First-principles data

Boltzmann transport at a constant relaxation time (r2SCAN's bands fitted to HSE06's, without spin-orbit coupling) gives chalcopyrite cadmium silicon diarsenide (temperature: 300, bands: hse06, doping: 18) a Seebeck coefficient with 10¹⁸ holes per cm³ at 300 K from the bands alone of 361 μV/K, a peak power factor with holes at 300 K for 10 fs of 11.0 μW/(cm K²), a peak power factor with holes at 300 K for 10 fs along the best axis of 11.3 μW/(cm K²) and a ratio of the best axis's peak power factor with holes at 300 K to the worst axis's at that doping of 1.0.